Simulation summary

[rev-vdW-DF2] clean Nb(110), ordered monolayer of the carboxylic acid C9H18O2 (R-COOH → RCOO* + ½ H2, R = octyl), 5.21 molecules/nm², 2 per cell (remark: not checked against measurements; a carboxylate has bent over, and binds through its carbon too): grafting energy per molecule from the vapour onto the ungrafted surface (favourable when negative) = -3.58 eV, monolayer formation energy per unit area from the uncoated surface and the gas (negative if favourable) = -18.7 eV/nm²